amorphous SiO2 with 4.1 OH per nm², reaction O-H* + Ru(chd)(CO)3 → O-Ru(CO)3(chd·H)* (Ru(chd)(CO)3 = tricarbonyl(1,3-cyclohexadiene)ruthenium) at a full inhibitor layer of acetic acid (bound by AcOH + OH* → C2H3O2* + H2O; 3.4 per nm²), 1.45 nm² cell by r²SCAN+rVV10 (remark: one patch of a glass that a learned potential made; the slab has a lower form) => q_Bader of the reacting O atom at the transition state -1.46 e, q_Bader of the reacting H atom at the transition state 0.40 e, q_Bader of the reacting Ru atom at the transition state 0.95 e, q_Bader of the reacting C atom at the transition state -0.28 e